- ZnZrCl6 (zinc zirconium chloride) (space group P-31c, no. 163): r2SCAN+rVV10 shifted to the HSE06 gap n(E ⊥ c) at 589 nm 1.98, refractive index along the c axis at 589 nm 1.93
- Cr2Se3 (space group R-3c): r2SCAN shifted to the HSE06 gap n(E ⊥ c) at 589 nm 3.61, refractive index along the c axis at 589 nm 3.42
- Cl1 Eu1 Hf1 O3 (space group C2/m, no. 12): r2SCAN shifted to the HSE06 gap refractive index at 48° from [001] at a wavelength of 589 nm 1.89, real part of the refractive index at 589 nm with the electric field 30° off the a axis 1.94, n (E ∥ b, λ = 589 nm) 2.02
- Bi2ZnO4 (bismuth zinc oxide) (space group P42/mbc, no. 135): r2SCAN shifted to the HSE06 gap n(E ⊥ c) at 589 nm 2.27, refractive index along the c axis at 589 nm 2.25
- Cs3Na2VF9 (cesium sodium vanadium fluoride) (space group C2/m, no. 12): r2SCAN+U shifted to the HSE06 gap real part of the refractive index at 589 nm with the electric field 16° off the a axis 1.52, n (E ∥ b, λ = 589 nm) 1.53, refractive index at 16° from [001] at a wavelength of 589 nm 1.53
- magnesium orthotitanate (Mg2TiO4) (space group C2, no. 5): r2SCAN shifted to the HSE06 gap real part of the refractive index at 589 nm with the electric field 34° off the a axis 1.95, n (E ∥ b, λ = 589 nm) 1.97, refractive index at 34° from [001] at a wavelength of 589 nm 1.99 [expt.: Mg2TiO4 (cubic, Fd-3m): refractive index 1.959 (at 589 nm)]
- As1 Os1 Sb1 (space group Pmn21, no. 31): r2SCAN shifted to the HSE06 gap a-axis refractive index at 589 nm 4.39, n (E ∥ b, λ = 589 nm) 5.13, refractive index along the c axis at 589 nm 4.44
- Rb4PtO2 (rubidium platinum oxide) (space group R-3m, no. 166): r2SCAN+rVV10 shifted to the HSE06 gap n(E ⊥ c) at 589 nm 2.19, refractive index along the c axis at 589 nm 2.30
- Ca2 Ge1 Se4 (space group Ama2, no. 40): r2SCAN+rVV10 shifted to the HSE06 gap a-axis refractive index at 589 nm 2.62, n (E ∥ b, λ = 589 nm) 2.60, refractive index along the c axis at 589 nm 2.69
- LiNiF4 (lithium nickel fluoride) (space group C2/m, no. 12): r2SCAN+U shifted to the HSE06 gap real part of the refractive index at 589 nm with the electric field 30° off the a axis 1.52, refractive index at 33° from [001] at a wavelength of 589 nm 1.76, n (E ∥ b, λ = 589 nm) 1.82
- CuZrI6 (space group C2): r2SCAN+rVV10 shifted to the HSE06 gap refractive index at 28° from [001] at a wavelength of 589 nm 2.10, real part of the refractive index at 589 nm with the electric field 17° off the a axis 2.12, n (E ∥ b, λ = 589 nm) 2.30
- C30H24Mo4N6Ni2O14 (space group P-1, no. 2): r2SCAN+rVV10 shifted to the HSE06 gap refractive index at 13° from [001] at a wavelength of 589 nm 1.80, real part of the refractive index at 589 nm with the electric field 27° off the a axis 2.02, real part of the refractive index at 589 nm with the electric field 42° off the b axis 2.09